Computed values

We ran GGA-PBE on FeNiP (Pm) and found that its average volume per atom is 11.1 Å^3/atom. We ran r²SCAN on MgHg₃ZnTe₅ (Cm) and found that its calculated direct gap E_g,dir is 0.523 eV.